Sc<sub>3</sub>Ru<sub>2</sub>Tl (#123) by vdW-DF -> calculated electronic band gap 0.00 eV
Cs<sub>4</sub>ZnP<sub>2</sub> (#166), +1.6% biaxial strain parallel to (0001) by SevenNet-l3i5+D3(BJ) (machine-learned potential) -> V/N 44.8 Å³ per atom
PbZn3Se4 (P-43m) by MACE-MPA-0 (machine-learned potential) (remark: without LO-TO splitting) -> highest Γ-point phonon frequency 170 1/cm
Rh<sub>5</sub>Cu (#123), pressure: 12 GPa by r²SCAN -> density of electronic states g(E) within roughly 0.2 eV on either side of the Fermi level 1.182 states/eV per atom